First-principles data

At the HSE06 level, MgGeAs2 [I-42d] (temperature: 300) shows a phonon thermal conductivity in the direction of highest conductivity at room temperature from HSE06 Boltzmann transport calculations of 17.15 W/m·K, an average lattice thermal conductivity without isotope scattering at room temperature from the Boltzmann transport equation using HSE06 of 16.09 W/m·K, a Γ_4ph/Γ_total of heat-carrying modes (300 K, BTE, HSE06) of 10.0 %, a phonon mean free path at which the normalized cumulative κ_L reaches 0.5 (BTE with HSE06, T = 300 K) of 177.8 nm, an a-axis lattice thermal conductivity at room temperature (BTE, HSE06) of 15.00 W/m·K and a HSE06-BTE κ_l ∥ b at room temperature of 15.00 W/m·K.

At the HSE06+D3 level, HfTaN₃ [#62] shows a net spin moment of 0.0 μB/atom.

At the PBEsol level, Al3B8 [Fmmm] shows a shear modulus μ of 120 GPa and an elastic modulus (E) of 295 GPa.

According to r²SCAN, Sc2GaSi [P21/m] has a B_0 of 95 GPa.

At the r²SCAN+D4 level, CuGa₂F₇ [#15] shows a volume of 12 Å³ per atom.

At the r²SCAN+rVV10 level, Bi5Ga4O11 [Pmc21] shows a ΔE_f of -1.5 eV/atom.

At the r²SCAN level, Ba₃MgAu₃ [#12] shows a B_0 of 30 GPa.

According to r²SCAN, MgAl₃GeN₅ [#4] has a B_0 of 191 GPa.

According to r²SCANh, Ca6GeO8 [Fm-3m] (remark: without LO-TO splitting) has a highest-frequency Γ mode without LO–TO splitting of 551 cm⁻¹.

According to r²SCAN+U, Ba₃TiO₅ [#130] has a maximum zone-center phonon frequency without the nonanalytic correction of 789 cm⁻¹, an IR intensity ratio I_max/ΣI of 27 %, a maximum IR mode intensity of 1779 km/mol per formula unit, a volume-normalised total infrared band strength of 41.37 km/mol per Å³ and a frequency of the most intense IR-active mode of 699 cm⁻¹.

According to r²SCAN, Cs₆Si₄₃H₆ [#155] has a computed electronic band gap of 0.3 eV.

At the r²SCAN level, the (0001) face of Ga₅Al₇O₁₆ [#194] shows an ionization potential (IP) of 4.9 eV.

According to r²SCAN, Co3Sn3Ge3IrTe6 [R-3] has a ΔE_f of -0.2 eV/atom.

According to r²SCAN, cubic pyrochlore cadmium niobate has a ΔE_f of -2.4 eV/atom.

According to r²SCAN, SrLu2O4 [Cmcm] has a volume of 14 Å³ per atom.

According to r²SCAN, with HSE06's ε∞, Gd₆WO₁₂ [#148] has a frequency of the highest optical mode at the Γ point (LO–TO splitting included) of 784 cm⁻¹.